Compound & Symmetry & System & Theory & Theoretical band gap [eV] \\
\hline
Cd$_2$HgMg$_2$Te$_5$ & R3m, #160 & (0001) plane strained biaxially by -2.4% & r2SCAN meta-GGA & 0.98 \\
Pt$_6$TaV & Cmmm, #65 & (001) plane strained biaxially by +1.6% & HSE12s & 0.00 \\